Computed values

adsorbed CH3Cl on Mo(321) / detailed balance with unit sticking on rev-vdW-DF2 (remark: this method missed its lab check on binding energies) / log10 k_des(200 °C) in s⁻¹ 6.4 / log10 k_des(300 °C) in s⁻¹ 7.9 / log10 k_des(400 °C) in s⁻¹ 8.8
SiHF3 adspecies on the Si termination of tetragonal MoSi2(112) / detailed balance with unit sticking on optB88-vdW//rev-vdW-DF2 (remark: the same calculation in rev-vdW-DF2 missed its lab check on binding energies) / log10 k_des(200 °C) in s⁻¹ 12.5 / log10 k_des(300 °C) in s⁻¹ 12.8 / log10 k_des(400 °C) in s⁻¹ 13.0